Computed values

Crystal, System, Theory, Remark, Axial hyperfine parameter b of ⁹¹Zr (defined by A∥ = a + 2b) [MHz]
monoclinic ZrO₂, "C–Ga defect pair (C_O–Ga_Zr), charge +2, spin 1/2, on the O site with 3 Zr at a mean 2.09 Å, about C1 symmetry, nucleus: Zr with 6 O at 2.02 to 2.28 Å and 1 C at 2.68 Å, 2.68 Å from the atom with the most spin", r2SCAN on HSE06 geometries, the isotropic part lacks core polarization; in a test radical the isotropic part was over 25% off the all-electron value, -8.06